With r²SCAN-D4/SMD//B3LYP-D4, we obtain for the breaking of the Ge–Cl bond in Ge(OH)3-Cl by aqueous HF2⁻ (3 additional explicit H₂O, etchant at 1 mol L⁻¹, associative reaction path) (remark: this method missed its lab check) a ΔG‡ at 25 °C (maximum rise in G from the reactants or any prior minimum) of 14.2 kJ mol⁻¹ and a log10 of the Eyring rate constant per bond (s⁻¹) at 25 °C and 1 M etchant of 10.3.

Calculations on one HCl molecule in hydrogenated amorphous SiC with 42 atomic percent hydrogen (simulated as Si40C44H60) (diffusion bottleneck in a single cell, Si9C9 ring, centred 1.59 Å from the closest atom of the pristine glass, closest contact H···H at 1.17 Å) with r²SCAN+rVV10 (remark: not checked against measurements; the glass is a bond-switching model; for the intact gas, which may also react with the glass; a lower path may be missing) yield an activation energy of permeability (peak of the lowest-barrier path across the glass, gas-phase reference) of 2.66 eV, an activation energy for diffusion, from the most stable site to the top of the easiest path through the glass of 2.86 eV and a ZPE correction to the activation energy of permeation of 0.07 eV.